First-principles data

Within PBE, Nb₃B₈ (space group Fmmm) is found to have a magnetic moment of 0.00 μB/atom.
Fe2(PO4)F3 (space group C2) was studied in PBE, where its magnetic moment equals 0.00 μB/atom.
Within r2SCAN+U, Na₂FeIO₆ (space group P2₁/c) is found to have a magnetic moment of 0.00 μB/atom.
Sr₂VWO₆ (space group I4/m) was studied in r2SCAN+rVV10, where its magnetic moment equals 0.00 μB/atom.
Within r2SCAN, U₂AsP (space group R3̄m) is found to have a magnetic moment of 0.00 μB/atom.
Within HSE06, Mg₃Zn₃N₄ (space group Pmc2₁) is found to have a magnetic moment of 0.00 μB/atom.
Within r2SCAN, Ba₂TaBN₄ (space group I4̄) is found to have a magnetic moment of 0.00 μB/atom.
Ir₃Al₅ (space group P6₃/mcm) was studied in r2SCAN, where its magnetic moment equals 0.00 μB/atom.
SrMnCrO4 (space group P21/m) was studied in r2SCAN, where its magnetic moment equals 0.00 μB/atom.
Tl₂BaSnSe₄ (space group I4̄2m) was studied in r2SCAN+rVV10, where its magnetic moment equals 0.00 μB/atom.
Within PBE, MoReB (space group P4/mbm) is found to have a magnetic moment of 0.00 μB/atom.
Li₄MgWO₆ (space group C2) was studied in r2SCANh, where its magnetic moment equals 0.00 μB/atom.
Y3Pt4Al7 (space group Immm) was studied in r2SCAN, where its magnetic moment equals 0.00 μB/atom.
Within r2SCAN, K₉V₂P₄F₅ (space group Fmm2) (remark: the magnetic order is undecided) is found to have a magnetic moment of 0.10 μB/atom.
Within r2SCAN+rVV10, Na₂PtS₂ (space group Cmc2₁) is found to have a magnetic moment of 0.00 μB/atom.
CaH₂B₂O₅ (space group I4̄2m) was studied in r2SCAN, where its magnetic moment equals 0.00 μB/atom.